Q: What does AM05 give for RbKAs2F12 (P-1) (fixed CsKAs2F12 cell)?
A: The hole mass (harmonic mean over directions) is 5.334 m_e.

Task: estimate the vdW-DF result for Li2TaNbO6 (R3).
Answer: hole mass (harmonic mean over directions) 2.071 m_e

Q: What does PBE give for ScAgF4 (R-3m) (remark: doubtful)?
A: The hole mass (harmonic mean over directions) is 5.136 m_e.

Q: What does PBE give for CdF2 (P42/mnm) (+2.4% biaxial strain in the (001) plane, other dimensions held) (remark: doubtful)?
A: The hole mass (harmonic mean over directions) is 1.614 m_e.

Q: What does WC give for MgZnO2 (R-3m) (biaxially strained by +2% in the (0001) plane) (remark: doubtful)?
A: The hole mass (harmonic mean over directions) is 1.573 m_e.

Task: estimate the r²SCAN result for α-TeO2 (remark: doubtful).
Answer: hole mass (harmonic mean over directions) 2.350 m_e

Q: What does PBE give for GdVO4 (I41/amd) (biaxially strained by +2% in the (110) plane) (remark: doubtful)?
A: The hole mass (harmonic mean over directions) is 4.586 m_e.

Task: estimate the PBEsol result for MgSn2O5 (Cmcm) ([010] axis strained uniaxially by -1%) (remark: doubtful).
Answer: hole mass (harmonic mean over directions) 1.496 m_e

Q: What does PW91 give for TiSiC2 (P3m1)?
A: The hole mass (harmonic mean over directions) is 0.977 m_e.

Task: estimate the r²SCAN result for Y2InN3 (P-3m1) (remark: doubtful).
Answer: hole mass (harmonic mean over directions) 0.596 m_e

Q: What does r²SCAN give for CsPbBrCl2 perovskite (P4/mmm) ((100) biaxial strain, ε∥ = -3%, ε⊥ = 0)?
A: The hole mass (harmonic mean over directions) is 0.164 m_e, the energy relative to the unstrained cell is 15.88 meV/atom and the mean in-plane stress, positive in tension is -2.280 GPa.

Q: What does PBEsol give for cubic BaTiO3 (Pm-3m) (-3% biaxial strain in the (110) plane) (remark: doubtful)?
A: The hole mass (harmonic mean over directions) is 0.561 m_e.